derived from displacements and Berry phases for the dielectric response (r2SCAN+U) run on triclinic NiBiO3 finished: average frequency ω_avg of the polar lattice vibrations = 149 cm⁻¹